DFT results

Calculations on the Mn_Si defect in 4H-SiC (4H polytype, charge -1, spin 2, on the quasi-cubic site of Si, about Cs symmetry, nucleus: C with 3 Si at 1.85 to 1.87 Å and 1 Mn at 2.01 Å, 2.01 Å from the atom with the most spin) with HSE06 yield a ¹³C hyperfine tensor eigenvalue with the smallest absolute value of -15.1 MHz, an A(¹³C) principal value (second largest in magnitude) of -15.3 MHz, a largest-magnitude principal component of the carbon-13 HFC tensor of -24.2 MHz and a part of the ¹³C hyperfine constant a_iso due to core-electron spin polarization of 4.71 MHz.